Computed values

Compound  Symmetry  Functional  Result
triclinic BiCdSb  P-1  r2SCAN+rVV10  nearest neighbours (Cd–Sb) 2.82 Å; nearest neighbours (Cd–Bi) 2.94 Å
HgVSbCl6  P312  r2SCAN+U+rVV10  nearest neighbours (V–Cl) 2.40 Å; nearest neighbours (Sb–Cl) 2.65 Å; nearest neighbours (Hg–Cl) 3.57 Å
tetragonal AlInMg$_{5}$  P4/mmm  r²SCAN  nearest neighbours (Mg–Al) 2.83 Å; nearest neighbours (Mg–In) 3.17 Å; nearest neighbours (Mg–Mg) 3.17 Å
orthorhombic SnMn$_{2}$PbO$_{8}$  Cmmm  r2SCAN+U  nearest neighbours (Mn–O) 1.88 Å; nearest neighbours (Sn–O) 2.02 Å; nearest neighbours (Pb–O) 2.12 Å
tetragonal Ga$_{4}$Ti$_{2}$Er  I4/mmm  r²SCAN  nearest neighbours (Ga–Ga) 2.59 Å; nearest neighbours (Ti–Ti) 2.76 Å; nearest neighbours (Er–Ga) 2.87 Å
rhombohedral RhMn$_{3}$Te$_{8}$  R-3m  r2SCAN+rVV10  nearest neighbours (Rh–Te) 2.66 Å; nearest neighbours (Mn–Te) 2.69 Å
Ca2HfPt7P3  I-4m2  r²SCAN  nearest neighbours (Pt–P) 2.29 Å; nearest neighbours (Hf–Pt) 2.83 Å; nearest neighbours (Pt–Pt) 2.83 Å; nearest neighbours (Ca–P) 3.02 Å
Cs2Li2GeS4  P-1  r2SCAN+rVV10  nearest neighbours (Ge–S) 2.17 Å; nearest neighbours (Li–S) 2.38 Å; nearest neighbours (Cs–S) 3.41 Å
trigonal Zn$_{8}$Mg$_{3}$Ca  P3m1  r²SCAN  nearest neighbours (Zn–Zn) 2.57 Å; nearest neighbours (Mg–Zn) 3.00 Å; nearest neighbours (Ca–Zn) 3.06 Å
Sn3O(PO4)3  P21/m  r²SCAN  nearest neighbours (P–O) 1.50 Å; nearest neighbours (Sn–O) 1.99 Å
tetragonal Gd2ThMg  No. 123  r²SCAN  nearest neighbours (Gd–Mg) 3.37 Å; nearest neighbours (Gd–Th) 3.51 Å
hexagonal ZnRhTa  P6$_{3}$/mmc  r²SCAN  nearest neighbours (Rh–Zn) 2.53 Å; nearest neighbours (Ta–Ta) 2.66 Å
monoclinic PtFrSb  P2$_{1}$/c  r2SCAN+rVV10  nearest neighbours (Pt–Sb) 2.57 Å; nearest neighbours (Fr–Pt) 3.37 Å
cubic CuRuNiSi  F-43m  r²SCAN  nearest neighbours (Ni–Si) 2.47 Å; nearest neighbours (Ru–Cu) 2.47 Å
hexagonal Co$_{3}$Zr$_{2}$Ge  P6$_{3}$/mmc  r²SCAN  nearest neighbours (Co–Ge) 2.44 Å; nearest neighbours (Zr–Co) 2.79 Å
C5H9Cl2O3V  C2/c  r2SCAN+rVV10  nearest neighbours (H–C) 1.09 Å; nearest neighbours (C–O) 1.41 Å; nearest neighbours (V–O) 1.58 Å; nearest neighbours (V–Cl) 2.23 Å